First-principles data

r2SCAN+SOC run on La2Cu4GeSbP2 in I2_12_12_1, no. 24 (remark: doubtful: it includes the strain energy of another functional's geometry) finished: mixing energy relative to La2Cu4GeSb3 and La2Cu4GeP3 in the P-4m2 structure = 1.256 meV atom⁻¹